Calculated properties

Within r2SCAN (VASP), B on C's site at the stacking fault (4,1) on (0001) in SiC (P63mc) (4H polytype, Zhdanov numbers counted towards the Si face, charge -1) (remark: not checked against measurements; uncertain by about 0.005 eV from the potential step across the fault) is found to have an energy change on moving the guest from a bulk cubic site on its lower-energy side of the polar fault to the site nearest the fault plane (negative if bound) of 0.035 eV and an energy change on moving the guest from a bulk cubic site on its lower-energy side of the polar fault to the lowest-energy site near the fault (negative if bound) of -0.059 eV.
Si substituting for W at the unstable stacking fault for 1/2[11̄1] slip on (110) in wolfram (W) (Im3̄m) was studied in r²SCAN (remark: not checked against measurements), where its segregation energy at the site closest to the fault plane (negative = bound) equals -0.873 eV and its change in fault energy per 1% of sites, estimated for a dilute random solid solution equals -35.9 mJ/m².
C in an interstitial site at the intrinsic (111) stacking fault in copper (Cu) (Fm3̄m) was studied in r²SCAN (remark: not checked against measurements), where its segregation energy for the most stable site in the planar fault, with negative values meaning binding equals -0.210 eV.
Tl on In's site at the intrinsic stacking fault on (111) in InAs (F-43m) (charge 0) was studied in PBEsol on rescaled r2SCAN geometries (VASP) (remark: not checked against measurements), where its segregation energy at the site closest to the fault plane (negative = bound) equals 0.011 eV and its ΔE_seg (most favorable site near the fault, negative = segregation favored) equals 0.001 eV.
the CoSi(100) slab with one Hf atom substituted at the Co site 0.1 Å below its Co/Si-terminated surface was studied in RPBE on rescaled rev-vdW-DF2 geometries (remark: the same calculation in rev-vdW-DF2 missed its lab check on pure metals), where its impurity segregation energy, E(this site) − E(same site type 4.3 Å deep) equals -1.84 eV.
Mg solute atom at an Cd lattice site, coherent TB on (111), in cadmium(II) telluride (CdTe) (F4̄3m) (rotational twin, charge state 0) was studied in r²SCAN (remark: not checked against measurements), where its segregation energy at the site closest to the fault plane (negative = bound) equals -0.002 eV, its ΔE_seg (most favorable site near the fault, negative = segregation favored) equals -0.003 eV and its change in fault energy per 1% of sites, estimated for a dilute random solid solution equals -0.1 mJ/m².
Within r²SCAN, La on Ta's site at the top of the slip by 1/2[1-11] on (110) in Ta (Im-3m) (remark: not checked against measurements) is found to have a segregation energy at the site closest to the fault plane (negative = bound) of -0.456 eV and a change in fault energy per 1% of sites, estimated for a dilute random solid solution of -11.5 mJ/m².
Antimony replacing germanium at the intrinsic stacking fault on the (111) plane in germanium (Ge) (Fd3̄m) (0 charge state, its own carrier present, heavy-doping regime) was studied in PBEsol on rescaled r2SCAN geometries (VASP) (remark: not checked against measurements), where its segregation energy at the site closest to the fault plane (negative = bound) equals -0.065 eV.